Computed values

formula	symmetry	functional	magnetic moment [μB/atom]
tetragonal Mo2N	-	DFT-r2SCAN	0.00
YPd3S4	Pm-3n	DFT-r2SCAN	0.00
RuSn	P2_13	DFT-r2SCAN	0.00
Pd4InSi	Pnma	DFT-PBEsol	0.00
TiMn3	Cm	DFT-r2SCAN	0.00
RbNi2In9	P6/mmm	DFT-r2SCAN	0.00
Cu3FeS8	R-3	r2SCAN+rVV10	0.00
Ti6Ge5	Ibam	DFT-r2SCAN	0.00
V4O5	I4/m	r2SCAN+U	0.00
Mn2Fe5Al	I4/mmm	DFT-r2SCAN	1.55
TaCo2Pd	R-3m	DFT-r2SCAN	0.00
Y3Ni3Ga8	Cm	DFT-r2SCAN	0.00
Sn4TeSe3	Pm	r2SCAN+rVV10	0.00
LaB2C	R-3m	DFT-r2SCAN	0.00
2H-MoTe2	-	r2SCAN+rVV10	0.00
Mo5B6	Cmmm	DFT-r2SCAN	0.00
c-BAs	-	r2SCAN+rVV10	0.00
Mg3Hf2Ni2	Cmmm	DFT-r2SCAN	0.00
Rb3BS3	P21/c	r2SCAN+rVV10	0.00
C2ONCl	P-1	rev-vdW-DF2	0.00
Cd3In2S6	R3	r2SCAN+rVV10	0.00
MgZnTe2	Pmn2_1	r2SCAN+rVV10	0.00
In3AlN4	Cm	DFT-r2SCAN	0.00
Zr2Ni17	R-3m	DFT-r2SCAN	0.38